First-principles data

Calculations on Cd2In2O5 [R3m] with an optimally tuned hybrid (PBE-based, with a spin-orbit correction) yield a theoretical lowest direct band gap minus fundamental band gap from the optimally tuned hybrid of 0.00 eV.
Calculations on Nb3SiC [Cmcm] with r2SCAN yield an elongation ratio of the Wulff shape of 1.27, a flatness of the Wulff construction of 1.01, a Wulff area fraction of the main facet family of 58 %, a Wulff-shape surface energy Σγ_hkl A_hkl/ΣA_hkl of 2.274 J/m^2, a formation energy of a 5-nanometer particle of -0.434 eV atom⁻¹ and a sphericity Ψ of the equilibrium particle shape of 0.89.